Crystal & Symmetry & Case & Method & Work function [eV] \\
\hline
ZnIn4Ga & I422 & (101) surface, ending in half a plane of In over In and Zn & r2SCAN & 4.01 \\
Rh8Zn5B4 & Cmmm & (130) surface, ending in Zn over B & r2SCAN & 4.64 \\